Simulation summary

Formula & System & Method & Remark & Segregation energy from the same defect in bulk IrAl (negative if bound) [eV] \\
\hline
diffusion of the interstitial H along the coincidence interface of IrAl(110) with O-terminated α-quartz SiO2(0001) & commensurate 10:6 interface supercell, rotated 0°, SiO$_{2}$ strained 1.4%/-0.6% & DFT (PBEsol) & the same calculation in r2SCAN missed its lab check; an idealized interface & -2.48 \\
grain-boundary diffusion of interstitial F along the Σ5 (310)[001] STGB of CsCl-type IrAl & - & DFT (PBEsol) & not checked against measurements & -3.66 \\